Calculated properties

SrCaYAgSe4 [P2/m] by PET-OMAD-S (machine-learned potential) => transverse speed of sound in a polycrystal 2.203 km/s, elastic Debye temperature 249.4 K
Mo4Os4Ta3V5 [P-43m] by SevenNet-l3i5 (machine-learned potential) => transverse speed of sound in a polycrystal 1.911 km/s, elastic Debye temperature 261.1 K
Al3As2GaSb2 [Amm2] by hybrid DFT (HSE06) => transverse speed of sound in a polycrystal 2.968 km/s, elastic Debye temperature 331.2 K
CdHgSe7TeZn6 [Cm] by MACE-MPA-0 (machine-learned potential) => transverse speed of sound in a polycrystal 1.895 km/s, elastic Debye temperature 213.2 K
Cd4Hg2SeSTe4 [C222] by DFT (r2SCAN) => transverse speed of sound in a polycrystal 1.527 km/s, elastic Debye temperature 160.3 K
CoFe5Ni5Pt [Cm] by MACE-MPA-0 (machine-learned potential) => transverse speed of sound in a polycrystal 2.903 km/s, elastic Debye temperature 423.8 K
InRuSiZr6 [P-6] by DFT (r2SCAN) => transverse speed of sound in a polycrystal 2.638 km/s, elastic Debye temperature 319.1 K
AgZnCdTlS4 [I-4] by MACE-MPA-0 (machine-learned potential) => transverse speed of sound in a polycrystal 1.687 km/s, elastic Debye temperature 194.4 K
Al3GaTeSeS2 [Pm] by DFT (PBEsol) => transverse speed of sound in a polycrystal 2.015 km/s, elastic Debye temperature 227.8 K
Hf5Te6Ti [P-62m] by PET-OMat-S (machine-learned potential) => transverse speed of sound in a polycrystal 2.512 km/s, elastic Debye temperature 290.5 K
Rb4PtAsP [C2/m] by MACE-MPA-0 (machine-learned potential) => transverse speed of sound in a polycrystal 1.170 km/s, elastic Debye temperature 114.1 K
Pd4Cu3In2 [C2/m] by hybrid DFT (HSE06) => transverse speed of sound in a polycrystal 1.772 km/s, elastic Debye temperature 241.0 K
Mg2Pd6Sc3Y [I4mm] by MACE-MPA-0 (machine-learned potential) => transverse speed of sound in a polycrystal 2.137 km/s, elastic Debye temperature 271.9 K
Li3MgPd18W2 [I4mm] by MACE-MPA-0 (machine-learned potential) => transverse speed of sound in a polycrystal 2.344 km/s, elastic Debye temperature 314.8 K
Ag12CdMg10Pb [C2/m] by PET-OMat-S (machine-learned potential) => transverse speed of sound in a polycrystal 1.769 km/s, elastic Debye temperature 221.5 K
As8GeHg2Mg2Pb3 [C2] by PET-OMat-S (machine-learned potential) => transverse speed of sound in a polycrystal 1.717 km/s, elastic Debye temperature 185.0 K